Calculated properties

Formula	Space group	System	Method	Remark	Result
As vacancy near the Al₂O₃/GaAs(001) interface with As termination	-	6.5 Å into the GaAs from interface 1, the upper As-terminated (001) face of GaAs against Al2O3, at a site bonded to 4 Ga	HSE	one site in one model; one charge is only metastable; this method missed its lab check; includes rebonding	ΔQ between the relaxed geometries of charge states +3 and +1 14.8 amu^½ Å
In-Ga-Zn oxide (amorphous, 3:2:1 metal atomic ratio)	-	In atom (bonded to 5 O; to 6 O without the defect; 2.70 Å from the defect) at an O vacancy holding one H (charge -1; as H on metal; the missing O was bonded to 4 In; nearest metals In at 1.9 Å, In at 2.1 Å, In at 2.4 Å, In at 2.9 Å and Ga at 3.5 Å)	r²SCAN	such values missed their lab check, which had only other elements; a learned potential made the glass; it may ionize in a larger cell; metals trap two of the electrons, and in HSE06 such forms are almost never as stable as charge +1	¹¹⁵In quadrupole coupling C_Q (eQV_zz/h) 431 MHz; asymmetry parameter of the nuclear quadrupole interaction 0.12
bixbyite In₂O₃	No. 206	(Zn_{In}–Mg_{In}) defect complex, charge -1, spin 1/2, on the In site with 6 O at a mean 2.18 Å and the In site with 6 O at a mean 2.19 Å, about C1 symmetry, nucleus: Mg with 6 O at 2.10 to 2.18 Å, part of the defect, 2.18 Å from the atom with the most spin	PBEsol on HSE06 geometries	this charge is never the stable one; the isotropic part lacks core polarization	²⁵Mg Fermi contact term a_iso 1.96 MHz; anisotropic ²⁵Mg hyperfine coupling constant b (A∥ = a + 2b) -0.18 MHz
wurtzite GaN	P63mc	Be on Ga's site next to P on N's site, charge 0, spin 1/2, about Cs symmetry, nucleus: P with 3 Ga at 2.24 to 2.25 Å and 1 Be at 2.25 Å, part of the defect and with the most spin	HSE	the isotropic part lacks core polarization	weakest principal phosphorus-31 hyperfine coupling 69.2 MHz; ³¹P principal hyperfine coupling constant (intermediate in magnitude) 69.4 MHz; ³¹P principal hyperfine coupling constant (largest in magnitude) 666 MHz